Calculated properties

r²SCAN gives the (110) surface of Ca2Ru3O8 in C2/m (5.0 Å film) a work function of 3.9 eV.

HSE06 predicts that orthorhombic Sr3Cu2Ge3 (010) in #63 (11.4-Å-thick slab) has a work function of 3.1 eV.

HSE06 gives tetragonal TiRh2Sn (100) in #139 (8.2-Å-thick slab) a work function of 4.2 eV.

r²SCAN predicts that a (001)-oriented film of Nb2W (thickness of about 10 Å, with substitution of the outermost Nb by Mo) has a work function of 3.8 eV.

r²SCAN gives a (010)-oriented film of GdSi (gadolinium monosilicide) (thickness of about 8 Å, with substitution of the outermost Gd by Ti) (remark: doubtful) a work function of 4.4 eV.

GGA-PBEsol gives tetragonal ZrTiFe2 (110) in #123 (6.4-Å-thick slab) a work function of 4.2 eV.

LDA gives tetragonal Y5Sn3 (101) in #140 (10.8-Å-thick slab) a work function of 3.6 eV.

HSE06 gives cubic Ti6In2O (111) in #225 (9.5-Å-thick slab) a work function of 4.6 eV.

LDA predicts that hexagonal Ca3Pd2Ga3Ge (10-10) in #189 (12.6-Å-thick slab) has a work function of 2.6 eV.

HISS gives a (10-10) slab of trigonal In3SbTe2 (IST) in #164 (14.9-Å-thick slab) (remark: doubtful: this k-mesh is coarse for a metal) a work function of 4.6 eV.

LDA gives tetragonal TaMo2 (110) in #123 (9.0-Å-thick slab) a work function of 4.8 eV.

r²SCAN predicts that a (001)-oriented film of Pd8Al (~8 Å thick) has a work function of 5.0 eV.

HISS gives orthorhombic VNbO4 (100) in #35 (9.9-Å-thick slab) a work function of 4.7 eV.

HSE06 gives hexagonal ZrOsAs (10-10) in #189 (5.7-Å-thick slab) a work function of 3.9 eV.

GGA-PBEsol gives orthorhombic SrZn (001) in #62 (15.5-Å-thick slab) a work function of 2.8 eV.

HSEsol gives a (110)-oriented film of Ti2MoAl (thickness of about 14 Å, with substitution of the outermost Ti by Nb) a work function of 5.0 eV.